First-principles data

[PBEsol] Zr8Ni3Ge [P422] (remark: without LO-TO splitting): highest Γ-point phonon frequency = 233 cm⁻¹
[r2SCAN] Fe₅S₄ [I4/m, tetragonal]: formation enthalpy = -0.39 eV atom⁻¹
[HLE17] K4SiGeAs4 [I222]: hole eff. mass (directional harmonic avg.) = 1.394 m₀
[AK13] In₅PAs₃Sb [Imm2, orthorhombic]: hole eff. mass (directional harmonic avg.) = 0.127 m₀
[HSE12s+SOC] BaPdZn₂ [R3̄m, rhombohedral], ε_biax = +1.2% in the (0001) plane: calculated energy gap = 0.00 eV
[HSE06] Ca₄MgZnO₆ [C2/m, monoclinic] (remark: doubtful): hole eff. mass (directional harmonic avg.) = 1.464 m₀
[HSE06] V₂MoO₈ [Cmm2, orthorhombic], ε_biax = -1% in the (001) plane: calculated energy gap = 2.32 eV
[PBEsol] YCu₃Ge [P4mm, tetragonal]: density of electronic states g(E) within roughly 0.2 eV on either side of the Fermi level = 0.487 states/eV per atom, GH = 48.62 GPa, polycrystalline Young's modulus (Hill) = 127.8 GPa, single-crystal elastic constant C11 = 184.5 GPa, single-crystal elastic constant C12 = 51.31 GPa, single-crystal elastic constant C13 = 97.51 GPa
[HSE06] TaTi2N3 [R32] (remark: doubtful: it includes the strain energy of another functional's geometry): formation enthalpy = -1.38 eV atom⁻¹
[MACE-MPA-0 (machine-learned potential)] Ru₃Cu₂Al₅ [P4/mmm, tetragonal]: cell volume per atom = 13.5 A^3/atom
[vdW-DF-cx] InGaAlN₃ [Cm, monoclinic] (remark: doubtful): hole eff. mass (directional harmonic avg.) = 0.401 m₀
[DD-RSH-CAM] CsCaSb [P4/nmm, tetragonal], lattice parameters set to CsSrSb values: calculated Eg^dir = 2.138 eV